SnAl2Si3O11 [P1] by r2SCAN+D3(BJ) (remark: doubtful: the cell and its end members may not have kept one structure) => energy of mixing from Al2Si4O11 and Al2Sn4O11 in the P-1 structure 74.95 meV/atom